Calculated properties

At the BEEF-vdW level, La6Ag3Au (space group Amm2) shows an atomic volume of 30 Å3/atom.
According to r2SCAN+D3(BJ), Sb2SSe2 (space group R3m) has an atomic volume of 26 Å3/atom.
According to DFT (PBEsol), SrLa2 (space group I4/mmm) has an atomic volume of 39 Å3/atom.
At the hybrid DFT (HSE06) level, Nb2SnC (space group Cmcm) shows an atomic volume of 16 Å3/atom.